Calculated properties

formula, space group, case, functional, remark, result
cobalt on the boron site in freestanding monolayer h-BN, -, -, HSE06, the conduction band edge is a weakly bound state; such values missed their lab check, (1+/0) defect level below the bottom of the conduction band 6.08 eV; (0/1-) defect level below the bottom of the conduction band 2.52 eV
an interstitial O2 molecule in amorphous In-Ga-Zn oxide (In:Ga:Zn = 2:1:3), -, "at a site beside a void where it rests at charge 0 as a triplet O2 molecule, with O bonded to Zn at 2.36 Å, Zn at 2.43 Å, and O bonded to Zn at 2.20 Å", r2SCAN, "a learned potential made the glass; not checked against measurements, and a related check on crystals missed; one site in one model; includes a lasting rearrangement of the glass", (1-/2-) defect level below the bottom of the conduction band 0.84 eV
"oxygen vacancy in amorphous mixed In–La oxide, metal ratio In:La = 5:1", -, averaged over sites, r2SCAN, "a learned potential made the glass; not checked against measurements; the RPA puts such levels lower in energy; some of its traps are shallow in r2SCAN, and may ionise in a larger cell; at some sites another trap is over 1 eV lower", "(2+/0) defect level below the bottom of the conduction band -0.56 eV; +2/0 defect level depth below the conduction band edge (positive = below EC), after any hop to a lower-energy site in each charge state -0.65 eV; Ec − Et(+2/0), both charges kept at one site -0.43 eV"
interstitial O in a-InGaZnO4 at a reduced density of 5.24 g/cm³, -, "at a site where it rests at charge 0 as a peroxide ion, with O bonded to Zn at 1.96 Å, Zn at 2.10 Å, In at 2.23 Å, and O bonded to Zn at 2.01 Å, In at 2.32 Å", r2SCAN, "a learned potential made the glass; not checked against measurements, and a related check on crystals missed; a single hole may be bound too weakly; one site in one model; a lower form exists", (1-/2-) defect level below the bottom of the conduction band 1.18 eV; (1-/2-) defect level above the top of the valence band 0.37 eV
alpha-quartz GeO2, P3121, Ru on Ge's site, HSE06, less sure for a partly filled d or f shell; the host's gap may be too narrow, (0/1-) defect level below the bottom of the conduction band 0.81 eV
interstitial H in amorphous In-Hf oxide (In:Hf = 5:1), -, 155-atom sample no. 5, HSE06, a learned potential made the glass; not checked against measurements; the RPA puts such levels lower in energy, "position of the (+1/-1) defect level below the bottom of the conduction band (energetically most favourable site for each charge, hydride centres only at -1) -0.86 eV; thermodynamic (+1/-1) level measured downwards from the conduction band minimum, with the site optimized separately for each charge state -0.62 eV"
self-trapped holes (a peroxide at charge +2) in amorphous Ga-Zn oxide (Ga:Zn = 1:5), -, "on atoms within a few Å of an O site at the top of the valence band, originally bonded to Ga at 1.89 Å, Zn at 2.02 Å, Zn at 2.08 Å, Zn at 2.16 Å", r2SCAN, "a learned potential made the glass; not checked against measurements, and a related check on crystals missed; a single hole may be bound too weakly; one site in one model; includes a lasting rearrangement of the glass; a lower form of another sort isn't counted", (2+/1+) defect level below the bottom of the conduction band 0.56 eV; (2+/1+) defect level above the top of the valence band 0.81 eV
amorphous gallium zinc oxide (Ga:Zn = 1:2 in atomic ratio) with interstitial oxygen, -, "at a site where it rests at charge 0 as a peroxide ion, with O bonded to Zn at 1.97 Å, Ga at 2.21 Å, Zn at 2.24 Å, and O bonded to Zn at 1.93 Å, Zn at 2.00 Å", DD-PBE0, "a learned potential made the glass; not checked against measurements, and a related check on crystals missed; a single hole may be bound too weakly; one site in one model; includes a lasting rearrangement of the glass; a lower form of another sort isn't counted", (1-/2-) defect level below the bottom of the conduction band 2.78 eV; (1-/2-) defect level above the top of the valence band 1.19 eV
"oxygen vacancy in amorphous mixed In–Ti oxide, metal ratio In:Ti = 5:1", -, averaged over sites, HISS, "a learned potential made the glass; not checked against measurements; single trapped electrons weren't searched, and may be lower in hybrids; leaves out sites that trap nothing, so probably too deep for the whole film; some of its traps are shallow in r2SCAN, and may ionise in a larger cell", "(2+/0) defect level below the bottom of the conduction band -0.15 eV; +2/0 defect level depth below the conduction band edge (positive = below EC), after any hop to a lower-energy site in each charge state -0.24 eV; Ec − Et(+2/0), both charges kept at one site 0.33 eV"
chlorine substituting for oxygen in amorphous gallium zinc oxide with Ga:Zn = 5:1, -, "at an O site with original Ga–O bond lengths of 1.84, 1.92 and 1.96 Å", HSE06, a learned potential made the glass; not checked against measurements; one site in one model; one of its charges may have a lower form, (1+/1-) defect level below the bottom of the conduction band -0.43 eV
interstitial O in amorphous In-Zn oxide (In:Zn = 5:1), -, "at a site where it rests at charge 0 as a peroxide ion, with O bonded to Zn at 2.02 Å, Zn at 2.04 Å, In at 2.26 Å, and O bonded to In at 2.14 Å, In at 2.15 Å", r2SCAN, "a learned potential made the glass; not checked against measurements, and a related check on crystals missed; the RPA puts such levels lower in energy; one site in one model; includes a lasting rearrangement of the glass; in a larger cell the conduction band may take its electrons", (0/2-) defect level below the bottom of the conduction band 0.36 eV
Cl on O's site in amorphous In-Zn oxide (In:Zn = 1:3), -, mean over sites, DD-PBE0, "a learned potential made the glass; not checked against measurements; some sites trap no further electrons; some of its traps are shallow in r2SCAN, and may ionise in a larger cell", (1+/1-) defect level below the bottom of the conduction band -1.03 eV
molybdenite (moly disulfide), #194, Ag interstitial defect, DD-RSH-CAM, a lower state may be missing; a less sure level; may be too deep; less sure for a partly filled d or f shell; this method missed its lab check, (1+/0) defect level below the bottom of the conduction band 0.12 eV